DFT results

r2SCAN meta-GGA gives ZnAlSbTe (R3m, no. 160) an electronic part of the relative permittivity at the r²SCAN level of 9.06. r2SCAN meta-GGA predicts that magnesium orthogermanate (Pnma, no. 62) has an electronic part of the relative permittivity at the r²SCAN level of 3.00. r2SCAN meta-GGA predicts that NaGeN (P6<sub>3</sub>mc, no. 186) has an electronic part of the relative permittivity at the r²SCAN level of 6.30. r2SCAN meta-GGA predicts that wurtzite GaAs (P63mc) has an electronic part of the relative permittivity at the r²SCAN level of 10.93. Measurements on GaAs (F-43m) find an electronic permittivity of 10.9 (used at 9-11 um). r2SCAN meta-GGA gives Cs<sub>2</sub>LiNbS<sub>4</sub> (Fddd, no. 70) an electronic part of the relative permittivity at the r²SCAN level of 3.51. r2SCAN meta-GGA predicts that GaAl<sub>2</sub>N<sub>3</sub> (Cmc2<sub>1</sub>, no. 36) has an electronic part of the relative permittivity at the r²SCAN level of 4.56. r2SCAN meta-GGA gives CaTi3O7 (Pnma) an electronic part of the relative permittivity at the r²SCAN level of 3.96. r2SCAN meta-GGA predicts that Lu6UO12 (R-3) has an electronic part of the relative permittivity at the r²SCAN level of 4.32.